Calculated properties

The point defect Ru_Al in zinc-blende aluminum nitride (6.25% Ru doping) was studied in PBEsol0, where its calculated energy gap between occupied and unoccupied states equals 0.000 eV, its total magnetic moment per cell equals 1 μ_B and its largest on-site spin moment equals 0.514 μ_B.
Within DD-RSH-CAM, the point defect Ge_P in CsTaP2O8 (C2/m, #12) (1 out of 6) is found to have a calculated energy gap between occupied and unoccupied states of 6.125 eV, a total magnetic moment per cell of 1 μ_B and a largest on-site spin moment of 0.833 μ_B.
Sn5Ge3Si4 (P1) was studied in WC, where its calculated energy gap between occupied and unoccupied states equals 0.000 eV.
Within ωB97X, B substituting for C (site 1 of 4) in AgC6F5 (Cmcm) (8.33% B) is found to have a calculated energy gap between occupied and unoccupied states of 5.885 eV, a total magnetic moment per cell of 1 μ_B and a largest on-site spin moment of 0.211 μ_B.
Ba5Sr2Au2 intermetallic (P-3m1, #164) was studied in HSE06, where its calculated energy gap between occupied and unoccupied states equals 0.000 eV.
A neutral Al-on-Sb antisite (next to 4 Al) in Ga2Al4P3Sb3 (Pm) (48-atom cell) was studied in TM, where its calculated energy gap between occupied and unoccupied states equals 0.000 eV.
The point defect Ir_V in zircon-type lutetium orthovanadate (I4_1/amd, #141) (1 out of 6) was studied in HSE06, where its calculated energy gap between occupied and unoccupied states equals 2.045 eV.
Within HSE06, In2Ga2PSb3 (Cm) is found to have a calculated energy gap between occupied and unoccupied states of 0.000 eV.